Q: What does r2SCAN+rVV10 give for a surface Co atom (bonded to 9 Co, and to Si and Cl of the adsorbate; 0.2 Å above the adsorbate-free surface's top heavy atom; one of 3 alike) beside reacted Si2Cl6 (split into Cl3Si2 (on Co) and 3 × Cl (on Co)) on bare Co(0001) (coverage 1.19 per nm²) (remark: other products may be lower)?
A: The smallest bond length d(Co–Co) is 2.45 angstrom, the length of the longest cobalt–cobalt bond is 2.54 angstrom, the Co–Si bond length to the adsorbate is 2.31 angstrom and the Co–Cl bond length to the adsorbate is 2.46 angstrom.